formula & system & theory & remark & result \\
\hline
amorphous indium zinc oxide with an atomic In:Zn ratio of 5:1 & O atom (neighbours Zn at 1.86 Å (which has 4 O), Zn at 2.01 Å (5 O), In at 2.12 Å (5 O), In at 2.27 Å (5 O); 2.72 Å from the defect) at an O vacancy (charge 0; the missing O was bonded to 2 In and 2 Zn; nearest metals In at 1.6 Å, Zn at 1.9 Å, In at 2.2 Å, Zn at 2.7 Å and In at 3.8 Å), 1 eV smearing, energy calibration from the experimental ZnO peak position & r2SCAN with a full core hole & such values missed their lab check; a learned potential made the glass; it may ionize in a larger cell & rising-edge energy at 0.25 Mb in the O K-edge absorption spectrum 531.84 eV; center of mass of the O K-edge XAS spectrum between 528 and 548 eV 538.66 eV; X-ray absorption peak energy E$_p$ (O K edge, 1st of 2 peaks) 534.3 eV; absorption peak position E$_{peak}$ at the O K edge (peak 2 of 2) 538.8 eV \\
amorphous In-Ga-Zn oxide (In:Ga:Zn = 1:2:1) & O atom (neighbours Zn at 1.92 Å (which has 4 O), Ga at 1.99 Å (5 O), Ga at 2.09 Å (6 O), In at 2.18 Å (6 O)), defect-free, quenched sample 8, 1 eV broadening, energy scale calibrated to ZnO's measured peak & LAK with a full core hole on r2SCAN geometries & such values missed their lab check; a learned potential made the glass & rising-edge energy at 0.25 Mb in the O K-edge absorption spectrum 532.27 eV; center of mass of the O K-edge XAS spectrum between 528 and 548 eV 538.81 eV; X-ray absorption peak energy E$_p$ (O K edge, 1st of 2 peaks) 533.8 eV; absorption peak position E$_{peak}$ at the O K edge (peak 2 of 2) 539.3 eV \\
amorphous indium zinc oxide with an atomic In:Zn ratio of 1:2 & O atom (of a hydroxyl; neighbours Zn at 1.96 Å (which has 5 O), Zn at 2.02 Å (4 O), Zn at 2.03 Å (4 O); H at 0.968 Å; 0.97 Å from the defect) at interstitial H (charge +1; as a hydroxyl; nearest metals Zn at 2.5 Å, Zn at 2.6 Å, Zn at 2.6 Å, Zn at 2.7 Å and Zn at 2.9 Å), 1 eV smearing, energy calibration from the experimental ZnO peak position & r2SCAN with half a core hole & such values missed their lab check; a learned potential made the glass & rising-edge energy at 0.25 Mb in the O K-edge absorption spectrum 534.15 eV; center of mass of the O K-edge XAS spectrum between 528 and 548 eV 540.61 eV; X-ray absorption peak energy E$_p$ (O K edge, 1st of 3 peaks) 538.9 eV; absorption peak position E$_{peak}$ at the O K edge (peak 2 of 3) 544.0 eV; energy of the 3rd of 3 absorption maxima at the oxygen K edge 545.9 eV \\
amorphous In-Ga-Zn oxide (In:Ga:Zn = 2:1:2) & O atom (neighbours Ga at 1.89 Å (which has 4 O), In at 2.20 Å (5 O), In at 2.23 Å (6 O), In at 2.35 Å (5 O)), defect-free, quenched sample 5, 1 eV broadening, energy scale calibrated to ZnO's measured peak & LAK with a full core hole on r2SCAN geometries & such values missed their lab check; a learned potential made the glass & rising-edge energy at 0.25 Mb in the O K-edge absorption spectrum 531.41 eV; center of mass of the O K-edge XAS spectrum between 528 and 548 eV 538.81 eV; X-ray absorption peak energy E$_p$ (O K edge, 1st of 3 peaks) 533.2 eV; absorption peak position E$_{peak}$ at the O K edge (peak 2 of 3) 539.8 eV; energy of the 3rd of 3 absorption maxima at the oxygen K edge 544.7 eV \\
low-density a-InGaZnO$_4$ model with ρ = 4.75 g·cm⁻³ & O atom (neighbours Zn at 1.96 Å (which has 4 O), In at 2.17 Å (5 O), In at 2.18 Å (6 O), In at 2.27 Å (5 O)), melt-quench model no. 8, without defects, 1 eV smearing, energy calibration from the experimental ZnO peak position & r2SCAN with a full core hole & such values missed their lab check; a learned potential made the glass & rising-edge energy at 0.25 Mb in the O K-edge absorption spectrum 531.62 eV; center of mass of the O K-edge XAS spectrum between 528 and 548 eV 538.31 eV; X-ray absorption peak energy E$_p$ (O K edge, 1st of 3 peaks) 533.2 eV; absorption peak position E$_{peak}$ at the O K edge (peak 2 of 3) 535.6 eV; energy of the 3rd of 3 absorption maxima at the oxygen K edge 537.4 eV \\
amorphous In-Ga-Zn oxide (In:Ga:Zn = 3:1:2) & O atom (neighbours Zn at 1.91 Å (which has 4 O), Zn at 1.92 Å (4 O), In at 2.07 Å (5 O)), defect-free, quenched sample 5, 1 eV broadening, energy scale calibrated to ZnO's measured peak & r2SCAN with a full core hole & such values missed their lab check; a learned potential made the glass & rising-edge energy at 0.25 Mb in the O K-edge absorption spectrum 531.54 eV; center of mass of the O K-edge XAS spectrum between 528 and 548 eV 538.40 eV; energy of the absorption maximum in the single-peaked O K-edge spectrum 536.5 eV \\
am-Ga$_2$O$_3$ & O atom (neighbours Ga at 1.85 Å (which has 4 O), Ga at 1.94 Å (5 O), Ga at 2.05 Å (5 O); 2.5 Å from the defect) at an O vacancy (charge +2; the missing O was bonded to 3 Ga; nearest metals Ga at 2.2 Å, Ga at 2.5 Å, Ga at 2.5 Å, Ga at 3.0 Å and Ga at 3.6 Å), 1 eV smearing, energy calibration from the experimental ZnO peak position & LAK with a full core hole on r2SCAN geometries & such values missed their lab check; a learned potential made the glass & rising-edge energy at 0.25 Mb in the O K-edge absorption spectrum 531.92 eV; center of mass of the O K-edge XAS spectrum between 528 and 548 eV 538.49 eV; X-ray absorption peak energy E$_p$ (O K edge, 1st of 3 peaks) 534.0 eV; absorption peak position E$_{peak}$ at the O K edge (peak 2 of 3) 538.8 eV; energy of the 3rd of 3 absorption maxima at the oxygen K edge 541.4 eV \\
amorphous indium gallium oxide with an atomic In:Ga ratio of 1:2 & O atom (neighbours Ga at 1.76 Å (which has 4 O), Ga at 1.77 Å (4 O)), melt-quench model no. 7, without defects, 1 eV smearing, energy calibration from the experimental ZnO peak position & r2SCAN with half a core hole & such values missed their lab check; a learned potential made the glass & rising-edge energy at 0.25 Mb in the O K-edge absorption spectrum 531.94 eV; center of mass of the O K-edge XAS spectrum between 528 and 548 eV 538.97 eV; X-ray absorption peak energy E$_p$ (O K edge, 1st of 3 peaks) 535.1 eV; absorption peak position E$_{peak}$ at the O K edge (peak 2 of 3) 536.4 eV; energy of the 3rd of 3 absorption maxima at the oxygen K edge 543.9 eV \\
amorphous In-Ga-Zn oxide (In:Ga:Zn = 2:2:1) & O atom (neighbours Zn at 1.93 Å (which has 5 O), In at 2.13 Å (5 O), In at 2.23 Å (6 O), In at 2.61 Å (6 O)), defect-free, quenched sample 8, 1 eV broadening, energy scale calibrated to ZnO's measured peak & r2SCAN with a full core hole & such values missed their lab check; a learned potential made the glass & rising-edge energy at 0.25 Mb in the O K-edge absorption spectrum 531.21 eV; center of mass of the O K-edge XAS spectrum between 528 and 548 eV 538.46 eV; X-ray absorption peak energy E$_p$ (O K edge, 1st of 5 peaks) 532.5 eV; absorption peak position E$_{peak}$ at the O K edge (peak 2 of 5) 534.3 eV; energy of the 3rd of 5 absorption maxima at the oxygen K edge 538.0 eV; location of the 4th of 5 maxima in the O K-edge absorption cross-section 543.1 eV \\
amorphous indium gallium zinc oxide with an atomic ratio of In:Ga:Zn = 1:3:2 & O atom (neighbours In at 2.05 Å (which has 5 O), In at 2.08 Å (5 O), Zn at 2.22 Å (5 O)), melt-quench model no. 7, without defects, 1 eV smearing, energy calibration from the experimental ZnO peak position & r2SCAN with a full core hole & such values missed their lab check; a learned potential made the glass & rising-edge energy at 0.25 Mb in the O K-edge absorption spectrum 530.41 eV; center of mass of the O K-edge XAS spectrum between 528 and 548 eV 537.94 eV; X-ray absorption peak energy E$_p$ (O K edge, 1st of 3 peaks) 531.8 eV; absorption peak position E$_{peak}$ at the O K edge (peak 2 of 3) 537.0 eV; energy of the 3rd of 3 absorption maxima at the oxygen K edge 542.0 eV \\
amorphous indium gallium zinc oxide with an atomic ratio of In:Ga:Zn = 1:4:1 & O atom (neighbours Ga at 1.87 Å (which has 4 O), Ga at 1.94 Å (6 O), Zn at 1.95 Å (4 O), Zn at 2.39 Å (5 O)), melt-quench model no. 8, without defects, 1 eV smearing, energy calibration from the experimental ZnO peak position & r2SCAN with a full core hole & such values missed their lab check; a learned potential made the glass & rising-edge energy at 0.25 Mb in the O K-edge absorption spectrum 532.75 eV; center of mass of the O K-edge XAS spectrum between 528 and 548 eV 538.73 eV; X-ray absorption peak energy E$_p$ (O K edge, 1st of 3 peaks) 535.2 eV; absorption peak position E$_{peak}$ at the O K edge (peak 2 of 3) 537.4 eV; energy of the 3rd of 3 absorption maxima at the oxygen K edge 539.2 eV \\
amorphous indium gallium zinc oxide with an atomic ratio of In:Ga:Zn = 4:1:1 & O atom (neighbours In at 2.14 Å (which has 6 O), In at 2.18 Å (6 O), In at 2.24 Å (5 O), In at 2.40 Å (5 O)), no defects, quench no. 7, restructured to lower energy, spectral broadening 1 eV, energy calibration based on the experimental peak position of ZnO & r2SCAN with half a core hole & such values missed their lab check; a learned potential made the glass & rising-edge energy at 0.25 Mb in the O K-edge absorption spectrum 531.34 eV; center of mass of the O K-edge XAS spectrum between 528 and 548 eV 538.06 eV; X-ray absorption peak energy E$_p$ (O K edge, 1st of 3 peaks) 533.5 eV; absorption peak position E$_{peak}$ at the O K edge (peak 2 of 3) 536.2 eV; energy of the 3rd of 3 absorption maxima at the oxygen K edge 538.8 eV \\
amorphous indium zinc oxide with an atomic In:Zn ratio of 1:1 & O atom (neighbours Zn at 1.93 Å (which has 4 O), Zn at 2.04 Å (4 O), In at 2.21 Å (5 O), In at 2.47 Å (6 O); 2.46 Å from the defect) at an O vacancy (charge 0; the missing O was bonded to 2 In and 2 Zn; nearest metals Zn at 1.7 Å, In at 1.8 Å, In at 2.1 Å, Zn at 2.3 Å and Zn at 3.0 Å), 1 eV smearing, energy calibration from the experimental ZnO peak position & r2SCAN with half a core hole & such values missed their lab check; a learned potential made the glass & rising-edge energy at 0.25 Mb in the O K-edge absorption spectrum 531.38 eV; center of mass of the O K-edge XAS spectrum between 528 and 548 eV 537.98 eV; X-ray absorption peak energy E$_p$ (O K edge, 1st of 3 peaks) 533.7 eV; absorption peak position E$_{peak}$ at the O K edge (peak 2 of 3) 535.3 eV; energy of the 3rd of 3 absorption maxima at the oxygen K edge 538.6 eV \\
amorphous indium gallium zinc oxide with an atomic ratio of In:Ga:Zn = 4:2:3 & O atom (neighbours In at 2.06 Å (which has 5 O), In at 2.17 Å (6 O), Zn at 2.17 Å (5 O), In at 2.18 Å (6 O)), melt-quench model no. 6, without defects, 1 eV smearing, energy calibration from the experimental ZnO peak position & r2SCAN with a full core hole & such values missed their lab check; a learned potential made the glass & rising-edge energy at 0.25 Mb in the O K-edge absorption spectrum 531.57 eV; center of mass of the O K-edge XAS spectrum between 528 and 548 eV 538.48 eV; X-ray absorption peak energy E$_p$ (O K edge, 1st of 3 peaks) 533.8 eV; absorption peak position E$_{peak}$ at the O K edge (peak 2 of 3) 538.3 eV; energy of the 3rd of 3 absorption maxima at the oxygen K edge 540.0 eV \\
amorphous gallium zinc oxide with an atomic Ga:Zn ratio of 1:5 & mean spectrum of 8 random O atoms, melt-quench model no. 4, without defects, 1 eV smearing, energy calibration from the experimental ZnO peak position & r2SCAN with half a core hole & such values missed their lab check; a learned potential made the glass & rising-edge energy at 0.25 Mb in the O K-edge absorption spectrum 532.05 eV; center of mass of the O K-edge XAS spectrum between 528 and 548 eV 538.77 eV; energy of the absorption maximum in the single-peaked O K-edge spectrum 537.1 eV \\
amorphous Ga-Zn oxide (Ga:Zn = 1:1) & O atom (of a hydroxyl; neighbours Ga at 1.89 Å (which has 4 O), Ga at 2.15 Å (5 O); H at 0.999 Å; 1.0 Å from the defect) at interstitial H (charge +1; as a hydroxyl; nearest metals Ga at 2.4 Å, Zn at 2.6 Å, Zn at 2.6 Å, Ga at 2.6 Å and Zn at 2.7 Å), 1 eV broadening, energy scale calibrated to ZnO's measured peak & LAK with a full core hole on r2SCAN geometries & such values missed their lab check; a learned potential made the glass & rising-edge energy at 0.25 Mb in the O K-edge absorption spectrum 533.25 eV; center of mass of the O K-edge XAS spectrum between 528 and 548 eV 539.60 eV; X-ray absorption peak energy E$_p$ (O K edge, 1st of 3 peaks) 536.2 eV; absorption peak position E$_{peak}$ at the O K edge (peak 2 of 3) 540.1 eV; energy of the 3rd of 3 absorption maxima at the oxygen K edge 546.4 eV \\
amorphous In-Ga-Zn oxide (In:Ga:Zn = 3:2:1) & O atom (neighbours Ga at 1.80 Å (which has 4 O), Zn at 1.91 Å (5 O), Zn at 1.92 Å (4 O)), defect-free, quenched sample 5, 1 eV broadening, energy scale calibrated to ZnO's measured peak & r2SCAN with half a core hole & such values missed their lab check; a learned potential made the glass & rising-edge energy at 0.25 Mb in the O K-edge absorption spectrum 532.70 eV; center of mass of the O K-edge XAS spectrum between 528 and 548 eV 538.97 eV; X-ray absorption peak energy E$_p$ (O K edge, 1st of 2 peaks) 535.8 eV; absorption peak position E$_{peak}$ at the O K edge (peak 2 of 2) 539.4 eV \\
amorphous Ga-Zn oxide (Ga:Zn = 2:1) & O atom (neighbours Ga at 1.81 Å (which has 4 O), Ga at 1.84 Å (5 O), Zn at 2.06 Å (4 O); 3.53 Å from the defect) at an O vacancy (charge 0; the missing O was bonded to 2 Ga and 1 Zn; nearest metals Ga at 1.4 Å, Ga at 1.6 Å, Zn at 2.4 Å, Ga at 3.1 Å and Ga at 3.3 Å), 1 eV broadening, energy scale calibrated to ZnO's measured peak & r2SCAN with a full core hole & such values missed their lab check; a learned potential made the glass & rising-edge energy at 0.25 Mb in the O K-edge absorption spectrum 532.31 eV; center of mass of the O K-edge XAS spectrum between 528 and 548 eV 538.88 eV; X-ray absorption peak energy E$_p$ (O K edge, 1st of 4 peaks) 535.5 eV; absorption peak position E$_{peak}$ at the O K edge (peak 2 of 4) 539.8 eV; energy of the 3rd of 4 absorption maxima at the oxygen K edge 543.3 eV; location of the 4th of 4 maxima in the O K-edge absorption cross-section 547.3 eV \\
amorphous indium gallium zinc oxide with an atomic ratio of In:Ga:Zn = 2:1:3 & O atom (neighbours Zn at 2.03 Å (which has 4 O), In at 2.10 Å (5 O), Zn at 2.17 Å (5 O), In at 2.17 Å (6 O); 3.36 Å from the defect) at an O vacancy (charge 0; the missing O was bonded to 2 In and 2 Zn; nearest metals Zn at 1.4 Å, In at 1.8 Å, Zn at 1.9 Å, In at 2.5 Å and In at 3.5 Å), 1 eV smearing, energy calibration from the experimental ZnO peak position & LAK with a full core hole on r2SCAN geometries & such values missed their lab check; a learned potential made the glass & rising-edge energy at 0.25 Mb in the O K-edge absorption spectrum 531.47 eV; center of mass of the O K-edge XAS spectrum between 528 and 548 eV 538.41 eV; X-ray absorption peak energy E$_p$ (O K edge, 1st of 2 peaks) 533.3 eV; absorption peak position E$_{peak}$ at the O K edge (peak 2 of 2) 539.4 eV \\
amorphous Ga-Zn oxide (Ga:Zn = 5:1) & O atom (neighbours Ga at 1.80 Å (which has 4 O), Ga at 1.84 Å (3 O); 2.34 Å from the defect) at an O vacancy (charge 0; the missing O was bonded to 3 Ga; nearest metals Ga at 1.2 Å, Ga at 1.7 Å, Ga at 2.6 Å, Ga at 3.1 Å and Ga at 3.1 Å), 1 eV broadening, energy scale calibrated to ZnO's measured peak & r2SCAN with half a core hole & such values missed their lab check; a learned potential made the glass; includes a lasting rearrangement of the glass & rising-edge energy at 0.25 Mb in the O K-edge absorption spectrum 531.56 eV; center of mass of the O K-edge XAS spectrum between 528 and 548 eV 538.67 eV; X-ray absorption peak energy E$_p$ (O K edge, 1st of 4 peaks) 532.9 eV; absorption peak position E$_{peak}$ at the O K edge (peak 2 of 4) 537.5 eV; energy of the 3rd of 4 absorption maxima at the oxygen K edge 542.5 eV; location of the 4th of 4 maxima in the O K-edge absorption cross-section 546.8 eV \\
amorphous In-Ga oxide (In:Ga = 1:1) & O atom (neighbours Ga at 1.85 Å (which has 4 O), Ga at 1.88 Å (4 O), Ga at 1.95 Å (4 O)), defect-free, quenched sample 7, 1 eV broadening, energy scale calibrated to ZnO's measured peak & r2SCAN with a full core hole & such values missed their lab check; a learned potential made the glass & rising-edge energy at 0.25 Mb in the O K-edge absorption spectrum 533.07 eV; center of mass of the O K-edge XAS spectrum between 528 and 548 eV 538.58 eV; X-ray absorption peak energy E$_p$ (O K edge, 1st of 3 peaks) 534.7 eV; absorption peak position E$_{peak}$ at the O K edge (peak 2 of 3) 538.5 eV; energy of the 3rd of 3 absorption maxima at the oxygen K edge 545.3 eV \\
amorphous In-Ga oxide (In:Ga = 1:5) & O atom (neighbours Ga at 1.86 Å (which has 5 O), Ga at 1.89 Å (3 O), In at 2.11 Å (5 O); 2.44 Å from the defect) at an O vacancy (charge 0; the missing O was bonded to 3 Ga; nearest metals Ga at 1.4 Å, Ga at 1.6 Å, Ga at 2.8 Å, Ga at 3.2 Å and Ga at 3.4 Å), 1 eV broadening, energy scale calibrated to ZnO's measured peak & r2SCAN with half a core hole & such values missed their lab check; a learned potential made the glass & rising-edge energy at 0.25 Mb in the O K-edge absorption spectrum 532.36 eV; center of mass of the O K-edge XAS spectrum between 528 and 548 eV 539.21 eV; X-ray absorption peak energy E$_p$ (O K edge, 1st of 4 peaks) 534.7 eV; absorption peak position E$_{peak}$ at the O K edge (peak 2 of 4) 536.5 eV; energy of the 3rd of 4 absorption maxima at the oxygen K edge 540.6 eV; location of the 4th of 4 maxima in the O K-edge absorption cross-section 545.4 eV \\
amorphous indium gallium zinc oxide with an atomic ratio of In:Ga:Zn = 2:1:1 & O atom (neighbours In at 2.12 Å (which has 5 O), In at 2.19 Å (6 O), In at 2.20 Å (6 O), In at 2.24 Å (6 O)), melt-quench model no. 8, without defects, 1 eV smearing, energy calibration from the experimental ZnO peak position & LAK with a full core hole on r2SCAN geometries & such values missed their lab check; a learned potential made the glass & rising-edge energy at 0.25 Mb in the O K-edge absorption spectrum 531.98 eV; center of mass of the O K-edge XAS spectrum between 528 and 548 eV 538.08 eV; X-ray absorption peak energy E$_p$ (O K edge, 1st of 2 peaks) 533.5 eV; absorption peak position E$_{peak}$ at the O K edge (peak 2 of 2) 537.6 eV \\
amorphous In-Zn oxide (In:Zn = 1:5) & O atom (of those within 4 Å) whose 1s level changes most at an O vacancy (charge +2) & LAK with a full core hole on r2SCAN geometries & such values missed their lab check; a learned potential made the glass; some sites aren't minima in HSE06; some sites include a lasting rearrangement of the glass & 9-site average of the K-shell photoabsorption threshold E$_{th}$ of O in 4-fold Zn coordination (0.25 Mb crossing, 1 eV smearing, calibrated to the experimental ZnO peak position) 531.84 eV; mean O K-edge centroid energy for 25 sites (528–548 eV window, 1 eV broadening, calibrated against the experimental ZnO peak) 538.44 eV; O K-edge absorption centroid (528–548 eV, 1 eV broadening, calibrated to the measured ZnO peak, minimum over 25 sites) 538.07 eV; centre of gravity of the oxygen K-edge X-ray absorption from 528 to 548 eV, with 1 eV broadening and the energy scale set by the measured ZnO peak, largest of 25 site values 538.88 eV; 1σ spread of the O K-edge absorption centroid over 25 sites 0.22 eV; O K-edge XAS centroid (528–548 eV, 1 eV broadening, calibrated to the measured ZnO peak), averaged over the 3 sites bonded to 2 In and 2 Zn 538.28 eV \\